Simulation summary

silanol-terminated SiO2 (α-cristobalite, (101) face) with 4.9 single ≡Si–OH sites per nm², C atom (in C10H10LaO3; bonded to H, 2 C and La; C-C 1.42 to 1.51 Å, C-La 2.68 Å) of the adsorbed product of the step O-La(C5H5)2* + O3 → O-La(C5H5)(C5H5O3)* (earlier: LaCp3 binds at O-H and loses Cp as CpH), coverage 0.61 per nm² by r²SCAN ΔSCF on r²SCAN+rVV10 geometries (remark: its lab check passed, but had no case like this; the product may have lower forms) -> C 1s binding energy (referenced to the vacuum level of the adsorbate-free surface, calibrated to one measured line) 288.50 eV
Zr (P6_3/mmc, #194), in shear on (0001) along [1-100], other stresses relaxed by RPBE -> shear stress based on instantaneous area at a shear strain γ of 1.4% 0.40 GPa, shear stress based on instantaneous area at a shear strain γ of 3.5% 0.98 GPa, shear stress based on instantaneous area at a shear strain γ of 7% 1.86 GPa, shear stress based on instantaneous area at a shear strain γ of 10.5% 2.61 GPa, shear stress based on instantaneous area at a shear strain γ of 14% 3.12 GPa, shear stress based on instantaneous area at a shear strain γ of 15.8% 3.23 GPa
one adsorbed Ti atom on a (111)-oriented Ag substrate compressed by 1.5% along both in-plane directions by DFT (PBEsol) (remark: the same calculation in r2SCAN+rVV10 missed its lab check on metal adatoms) -> adsorption energy relative to the free atom (negative = bound) -3.063 eV
amorphous mixed oxide of indium, gallium and zinc in the atomic proportions 5:1:6, O atom (bonded to 2 In and 1 Ga; to 2 In and 2 Ga without the defect; 3.04 Å from the defect) at interstitial H (charge +1; as a hydroxyl; nearest metals In at 2.6 Å, In at 2.7 Å, In at 2.7 Å, Zn at 2.9 Å and Ga at 2.9 Å) by LAK on r²SCAN geometries (remark: such values missed their lab check; a learned potential made the glass; includes a lasting rearrangement of the glass) -> C_Q (e²qQ/h) of ¹⁷O 3.20 MHz
clean TiN(111), Ti-terminated, etch step CHF3(g) → CHF2 (on 3 Ti) + F (on 3 Ti) (CHF3 breaking its C-F bond), 0.93 nm² cell by transition-state theory on rev-vdW-DF2//r²SCAN+rVV10 (remark: not checked against measurements; its electronic state is in doubt; r2SCAN+rVV10's magnetism here may be an artefact) -> log10 of the rate in s⁻¹ at which a free site reacts over the barrier with the gas at 1 Torr, 25 °C -1.0, log10 of the rate in s⁻¹ at which a free site reacts over the barrier with the gas at 1 Torr, 250 °C 0.6, log10 of the rate in s⁻¹ at which a free site reacts over the barrier with the gas at 1 Torr, 600 °C 1.8, log10 of the rate constant (s⁻¹) from the adsorbed state at 25 °C 7.2, log10 of the rate constant (s⁻¹) from the adsorbed state at 250 °C 9.6
reaction MoH2Cp2* → MoH2(cyclo[CCHCHCHCH])(Cp)* + H* on Mo(321) precovered with 10.8 H per nm², 1.67 nm² cell by harmonic transition-state theory on r²SCAN+rVV10//rev-vdW-DF2 (remark: the same calculation in rev-vdW-DF2 missed its lab check on clean surfaces' barriers; may be too fast, as any rise to the separated fragments isn't counted) -> decadic logarithm of the reactive sticking coefficient at 300 °C in the absence of blocking by the layer 0.0
CuI adsorbed on Al-terminated θ-CuAl2(001) precovered with 3.4 CH3CH(CH2)CH3 per nm², 1.46 nm² cell by optB88-vdW//rev-vdW-DF2 (remark: the same calculation in rev-vdW-DF2 missed its lab check on clean surfaces; the surface itself rearranges) -> binding energy to the surface (negative if bound) -3.28 eV, adsorption energy difference from the bare surface (positive if weaker) -0.10 eV
homogeneous gas-phase protolytic reaction between SiH(CH3)3 and CH3CH2OH producing Si(CH3)3(OCH2CH3) and H2 by transition-state theory with Eckart tunneling on ωB97M-V//ωB97X-D3(BJ) (remark: this method missed its lab check on rates) -> log10 of the high-pressure-limit rate constant (cm³ molecule⁻¹ s⁻¹) at 100 °C -33.9, log10 of the high-pressure-limit rate constant (cm³ molecule⁻¹ s⁻¹) at 200 °C -29.8, log10 of the high-pressure-limit rate constant (cm³ molecule⁻¹ s⁻¹) at 300 °C -27.2, log10 of the high-pressure-limit rate constant (cm³ molecule⁻¹ s⁻¹) at 400 °C -25.3
amorphous phase of GeO2, reaction Ge-O + HBr → Ge-Br + H-O of one molecule with one Ge-O bond, at one 1.75 Å bond picked for a low transition state, with the attacked Ge bonded to 4 O, and the leaving O to 2 Ge at an angle of 127° to the bond by r²SCAN+rVV10 (remark: not checked against measurements; a learned potential made the glass) -> ΔE(free molecule + empty glass → pre-reaction complex) -0.52 eV
silver interstitial in amorphous Si3N4, mean over cells' lowest sites by r2SCAN meta-GGA (remark: not checked against measurements; a learned potential made the glass; the guest binds to a flaw of the glass in some cells; a charge between them is left out, as it didn't stay on the guest) -> (+1/−1) level relative to the valence band maximum 1.90 eV
reactant complex (RC) for the insertion reaction PtCl2(CO)2 + GeH2 → Pt(GeH2Cl)Cl(CO)2 in the gas phase, singlet by PW6B95-D3(BJ)//ωB97X-D3(BJ) (remark: not checked against measurements) -> enthalpy at 298 K with respect to the infinitely separated reactants -69.0 kJ mol⁻¹
the gas-phase reaction Ru(dmbd)(CO)2 + Si(NH2)4 → RuH(NHSi(NH2)3)(dmbd)(CO)2, second reactant: a molecular model of an amino group; surface modeled: silicon nitride; dmbd: 2,3-dimethylbutadiene by ωB97M-V//ωB97X-D3(BJ) (remark: not checked against measurements; the new group bends back onto the metal, which a surface may not allow) -> enthalpy change from reactants to products at 298 K -31.0 kJ mol⁻¹, ΔG_rxn (100 °C, 1 bar) 38.6 kJ mol⁻¹, ΔG_rxn (200 °C, 1 bar) 58.3 kJ mol⁻¹, ΔG_rxn (300 °C, 1 bar) 78.1 kJ mol⁻¹, ΔG_rxn (400 °C, 1 bar) 97.9 kJ mol⁻¹